ordered CsI0.75Cl0.25 (space group No. 229)
functional: GGA-PBEsol
incompressibility: 14 GPa

AlY2ScN4 (space group No. 65)
functional: PET-OMAD-S (machine-learned potential)
incompressibility: 173 GPa

TaRuBa2O6 (space group No. 225)
functional: MACE-MPA-0 (machine-learned potential)
incompressibility: 162 GPa

Nb2TiCN2 (space group No. 187)
functional: SevenNet-l3i5 (machine-learned potential)
incompressibility: 239 GPa

C (space group No. 227), at 4 GPa
functional: GGA-PBE
incompressibility: 448 GPa
expt.: C (cubic, Fd-3m) at ambient pressure: bulk modulus 442 GPa (298 K)

Cu3Au-type Ir3Nb
functional: GGA-PBE
incompressibility: 317 GPa

Ga4NAs3 (space group No. 215)
functional: PET-OMAD-S (machine-learned potential)
incompressibility: 82 GPa

ordered AlSb0.5P0.5 (space group No. 115)
functional: GGA-PBE
incompressibility: 63 GPa